a mean-field microkinetic model on r²SCAN+rVV10//rev-vdW-DF2 (worse than guessing on published processes) gives thermal ALD of Rh on Rh(211) using sequential pulses of CpRh(cod), O3 and H2 (doses: 10 Pa for 2 s then 100 Pa for 10 s then 100 Pa for 10 s, with 5 s purges, cod: 1,5-cyclooctadiene) (remark: this model missed its lab check; every site acts as a step edge in the model; the precursor already loosens a ligand as it lands; the model has no sink for the precursor's carbon, so any that stays limits growth; saturation is unsure, as dense layers rebuild the surface; the slab's lower magnetic state isn't used; self-limited growth; the cycles swing, perhaps falsely, and their mean is taken) a net GPC (Rh, 200 °C) of 1.1 atoms/nm².